Calculations on Al3 Cu2 Y1 (P6/mmm) with rMGGAC yield a calculated band gap of 0.00 eV. Calculations on Ba2 La1 Nb1 O6 (R-3) with DD-PBE0 yield a calculated band gap of 5.18 eV. With HSE06+D3, we obtain for Cd1 I6 Mg2 (C2/m) a calculated band gap of 3.47 eV. Calculations on Cd1 Cu1 In1 Mg1 Se4 (Cm) with optB88-vdW yield a calculated band gap of 0.00 eV. Calculations on AgZn2InO4 (I-42m) with WC yield a calculated band gap of 0.00 eV. With HISS, we obtain for Ga1 Ti3 Zn2 (P4/mmm) (-0.75% biaxial strain in the (001) plane) a calculated band gap of 0.00 eV. Calculations on LuAu5 (F-43m) with PBEsol+SOC yield a calculated band gap of 0.00 eV. With HSE, we obtain for Br2 H1 K1 (R-3m) (-3.6% uniaxial strain along [1-100], other dimensions held) a calculated band gap of 5.66 eV. With EV93, we obtain for B2 N1 Sb1 (I-42d) a calculated band gap of 1.32 eV. Calculations on Cd6 Pd1 Pt1 Sr2 (Amm2) with HSE yield a calculated band gap of 0.00 eV. Calculations on La2 Mg2 Pd1 (I4/mmm) (-1.5% biaxial strain in the (001) plane) with HSEsol yield a calculated band gap of 0.00 eV. With HSE, we obtain for In1 Ni5 (P-62m) a calculated band gap of 0.00 eV.